DFT results

| crystal | case | functional | remark | ²⁹Si isotropic hyperfine coupling constant [MHz] | silicon-29 dipolar hyperfine coupling constant (A∥ − A_iso)/2 [MHz] |
|---|---|---|---|---|---|
| silicon | lattice vacancy neighboring an O interstitial defect (Va_Si–O_i), charge +1, spin 1/2, about C2v symmetry, nucleus: Si with 3 Si at 2.32 to 2.33 Å, with the most spin, mean of 2 alike | HSE06 hybrid DFT | the isotropic part lacks core polarization | -69.5 | -35.1 |